[DFT (r2SCAN)] tetragonal ordered PtSe₀.₂S₀.₈ (P4₂/m): energy of formation = -0.51 eV/atom
[DFT-PBEsol] rhombohedral Ca₂Sc₃N₄ (R3̄m): energy of formation = -1.59 eV/atom
[DFT (r2SCAN)] W7N (Amm2): energy of formation = -0.04 eV/atom
[r2SCAN+rVV10] orthorhombic As₂SeS₂ (Pnma): energy of formation = -0.14 eV/atom
[DFT (r2SCAN)] hexagonal MoRu₃Os₄ (P6̄m2): energy of formation = -0.05 eV/atom
[r2SCAN+rVV10] orthorhombic La₂BiTe₃ (Pccm): energy of formation = -1.55 eV/atom
[DFT (r2SCAN)] tetragonal ScZr₂Nb₅Cu₄ (P4/mmm): energy of formation = -0.09 eV/atom
[DFT (r2SCAN)] rhombohedral ZnPtO₃ (R3c): energy of formation = -0.99 eV/atom
[hybrid DFT (HSE06)] tetragonal ordered Zr₀.₅Ti₀.₅RuRhAl (I4̄2d): energy of formation = -1.19 eV/atom
[HSE06+D3] trigonal SbSiTe₃ (P3̄1m): energy of formation = -0.12 eV/atom
[DFT (r2SCAN)] CaLaTi2O5N (Pc): energy of formation = -3.21 eV/atom
[r2SCAN+rVV10] orthorhombic Na₂AgBi (Cmcm): energy of formation = -0.34 eV/atom
[hybrid DFT (HSE06)] orthorhombic Li₂AuAlAs₂ (Pna2₁): energy of formation = -0.57 eV/atom
[hybrid DFT (HSE06)] NaLuO2 (R-3m): energy of formation = -2.88 eV/atom
[DFT (r2SCAN)] cubic Ti₄Cu₂O (Fd3̄m): energy of formation = -0.97 eV/atom
[r2SCAN+U] monoclinic TbBiV₂W₂O₁₂ (P2₁): energy of formation = -2.46 eV/atom